First-principles data

1. gas-phase dissociation LaH(iPr)2 → LaH(iPr) + iPr: ωB97M-V//ωB97X-D3(BJ) (remark: not checked against measurements) bond strength (BDE, 0 K) 2.58 eV
2. the gas-phase dissociation Pd(OH)(Me-amd) → Pd(OH) + Me-amd, Me-amd: N,N'-dimethylacetamidinato: B2GP-PLYP-D3(BJ)//ωB97X-D3(BJ) (remark: not checked against measurements) bond strength (BDE, 0 K) 3.03 eV
3. the gas-phase dissociation SeMe(NEt2) → Se(NEt2) + CH3: PBE0-D3(BJ)//ωB97X-D3(BJ) (remark: not checked against measurements) bond strength (BDE, 0 K) 2.14 eV
4. gas-phase dissociation Sc(NMe2)2(OH) → Sc(NMe2)2 + OH: PBE0-D3(BJ)//ωB97X-D3(BJ) (remark: not checked against measurements) bond strength (BDE, 0 K) 5.36 eV
5. the gas-phase dissociation WF4(OH) → WF4 + OH: CCSD(T)//ωB97X-D3(BJ) (remark: not checked against measurements) bond strength (BDE, 0 K) 3.90 eV
6. SbCl3(tetrahydrofuran) → SbCl2(tetrahydrofuran) + Cl• (gas phase), thf: tetrahydrofuran: PBE0-D3(BJ)//ωB97X-D3(BJ) (remark: not checked against measurements) bond strength (BDE, 0 K) 3.42 eV
7. gas-phase dissociation As(OH)(OiPr)2 → As(OiPr)2 + OH: B2GP-PLYP-D3(BJ)//ωB97X-D3(BJ) (remark: not checked against measurements) bond strength (BDE, 0 K) 3.85 eV
8. gas-phase dissociation Sn(OEt)4 → Sn(OEt)3 + OEt: B2GP-PLYP-D3(BJ)//ωB97X-D3(BJ) (remark: not checked against measurements; a structure keeps a stray imaginary mode) bond strength (BDE, 0 K) 3.23 eV
9. gas-phase dissociation BMe2(CH2SiMe3) → BMe(CH2SiMe3) + CH3: ωB97M-V//ωB97X-D3(BJ) (remark: not checked against measurements) bond strength (BDE, 0 K) 4.48 eV
10. F atom loss from gaseous TaF5(AsH3) to form TaF4(AsH3): CCSD(T)//ωB97X-D3(BJ) (remark: not checked against measurements) bond strength (BDE, 0 K) 6.21 eV
11. gas-phase dissociation Mg(EtCp)F → MgF + EtCp: ωB97M-V//ωB97X-D3(BJ) (remark: not checked against measurements) bond strength (BDE, 0 K) 3.49 eV
12. dissociation of gaseous Cr(OAc)3 into Cr(OAc)2 and OAc: B2GP-PLYP-D3(BJ)//ωB97X-D3(BJ) (remark: not checked against measurements) bond strength (BDE, 0 K) 3.45 eV
13. gas-phase dissociation AlCl2(dmp) → AlCl(dmp) + Cl, dmp: 3-dimethylaminopropyl: CCSD(T)//ωB97X-D3(BJ) (remark: not checked against measurements) bond strength (BDE, 0 K) 5.43 eV
14. the gas-phase dissociation NbCl5(py) → NbCl4(py) + Cl, py: pyridine: ωB97M-V//ωB97X-D3(BJ) (remark: not checked against measurements) bond strength (BDE, 0 K) 2.79 eV
15. gas-phase dissociation CuH(vtms) → CuH + SiMe3(vinyl), vtms: vinyltrimethylsilane: CCSD(T)//ωB97X-D3(BJ) (remark: not checked against measurements) bond strength (BDE, 0 K) 1.41 eV
16. dissociation of gaseous In(SiCl3)Cl2 into InCl2 and SiCl3: CCSD(T)//ωB97X-D3(BJ) (remark: not checked against measurements) bond strength (BDE, 0 K) 2.56 eV
17. gas-phase InCl2(hfac) → InCl2 + hfac, hfac: hexafluoroacetylacetonato: ωB97M-V//ωB97X-D3(BJ) (remark: not checked against measurements) bond strength (BDE, 0 K) 3.78 eV
18. gas-phase dissociation ScEt2(NH2) → ScEt2 + NH2: r²SCAN-D4//ωB97X-D3(BJ) (remark: not checked against measurements) bond strength (BDE, 0 K) 4.34 eV
19. gas-phase dissociation Cu(nacnac)(PF3) → Cu(nacnac) + PF3, nacnac: N,N'-dimethyl-2,4-pentanediiminato: ωB97M-V//ωB97X-D3(BJ) (remark: not checked against measurements) bond strength (BDE, 0 K) 1.18 eV
20. gas-phase dissociation Cr(CO)4(SMe2) → Cr(CO)3(SMe2) + CO: PBE0-D3(BJ)//ωB97X-D3(BJ) (remark: not checked against measurements) bond strength (BDE, 0 K) 1.86 eV
21. gas-phase dissociation Zr(OMe)4(SMe2) → Zr(OMe)3(SMe2) + OCH3: r²SCAN-D4//ωB97X-D3(BJ) (remark: not checked against measurements) bond strength (BDE, 0 K) 4.58 eV
22. gas-phase dissociation GeMe3(OMe) → GeMe3 + OCH3: CCSD(T)//ωB97X-D3(BJ) (remark: not checked against measurements) bond strength (BDE, 0 K) 4.14 eV
23. gas-phase PdF(hfac) → PdF + hfac, hfac: hexafluoroacetylacetonato: B2GP-PLYP-D3(BJ)//ωB97X-D3(BJ) (remark: not checked against measurements) bond strength (BDE, 0 K) 2.97 eV
24. gas-phase dissociation YCl2(NEt2) → YCl(NEt2) + Cl: r²SCAN-D4//ωB97X-D3(BJ) (remark: not checked against measurements) bond strength (BDE, 0 K) 5.33 eV
25. the gas-phase dissociation Sc(SiMe3)Cl2 → ScCl2 + SiMe3: CCSD(T)//ωB97X-D3(BJ) (remark: not checked against measurements) bond strength (BDE, 0 K) 2.63 eV
26. gas-phase dissociation AlMe2(OCH2CF3) → AlMe(OCH2CF3) + CH3: CCSD(T)//ωB97X-D3(BJ) (remark: not checked against measurements) bond strength (BDE, 0 K) 3.57 eV
27. Cl atom loss from gaseous WF2Cl4 to form WF2Cl3: CCSD(T)//ωB97X-D3(BJ) (remark: not checked against measurements; some of this molecule's thresholds have a large triples correction) bond strength (BDE, 0 K) 2.35 eV
28. dissociation of gaseous Pt(C2H4)(CO)2 into Pt(C2H4)(CO) and CO: CCSD(T)//ωB97X-D3(BJ) (remark: not checked against measurements) bond strength (BDE, 0 K) 1.27 eV
29. gas-phase dissociation BMe2(NC4H8) → BMe2 + NC4H8, ligand: pyrrolidino: B2GP-PLYP-D3(BJ)//ωB97X-D3(BJ) (remark: not checked against measurements) bond strength (BDE, 0 K) 5.28 eV
30. gas-phase dissociation YH(OiPr)2 → Y(OiPr)2 + H: ωB97M-V//ωB97X-D3(BJ) (remark: not checked against measurements) bond strength (BDE, 0 K) 3.03 eV
31. the gas-phase dissociation P(SiMe3)Cl2 → P(SiMe3)Cl + Cl: PBE0-D3(BJ)//ωB97X-D3(BJ) (remark: not checked against measurements) bond strength (BDE, 0 K) 3.37 eV
32. the gas-phase dissociation TiCl4(OH2) → TiCl4 + H2O: CCSD(T)//ωB97X-D3(BJ) (remark: not checked against measurements; some of this molecule's thresholds have a large triples correction) bond strength (BDE, 0 K) 0.30 eV